DFT results

We ran PBE+D3(BJ) on indium gallium zinc oxide (R3m) and found that its computed minimum direct energy gap is 1.081 eV. Experiment gives InGaZnO4 (R-3m) a band gap of 3.5 eV (single crystal).
We ran r2SCAN on TaNbGa6 (P4/mmm) (+3% biaxial strain in the (001) plane, other dimensions held) and found that its mean nearest-neighbor separation is 2.760 Å, its shortest Ta–neighbor distance in the first coordination shell is 2.760 Å and its first-shell Ta bond distance (max.) is 2.915 Å.